When the reaction Ge2H5* + H* → GeH2* + GeH4(g) (elimination from an adsorbed fragment; the group's GeH3 leaves with the other site's H, and its Ge atom bonds to that site) at two bonded surface atoms (Si-Ge2H5 and Si-H) on otherwise hydrogen-covered (110) surface of silicon (A_cell = 1.25 nm²) is calculated with HSE06-D3(BJ)//r2SCAN+rVV10 (remark: its k-points omit Γ, so the gap may be too wide; the saddle covers only part of the step), the computed gap of the thin slab with its surface states (at the transition state) is 1.17 eV.
We ran HSE06-D3(BJ)//r2SCAN+rVV10 on the etch step (*CH2)Si(CH3)3 + HF(g) + NH3(g) → *CH3 + NH3(g) + SiF(CH3)3(g) (HF breaking the last Si-C back bond, with NH3 as the proton's relay) on α-cristobalite SiO₂(101) slab terminated by 4.9 single Si–OH groups per nm² of surface (A_cell = 1.63 nm²) and found that its computed gap of the thin slab with its surface states (before the step) is 6.50 eV, its highest occupied level of the slab (before the step, relative to vacuum) is -7.78 eV, its lowest unoccupied level of the slab (before the step, relative to vacuum) is -1.28 eV, its computed gap of the thin slab with its surface states (after the step, with any gaseous product gone) is 7.49 eV, its highest occupied level of the slab (after the step, with any gaseous product gone, relative to vacuum) is -8.82 eV and its lowest unoccupied level of the slab (after the step, with any gaseous product gone, relative to vacuum) is -1.33 eV.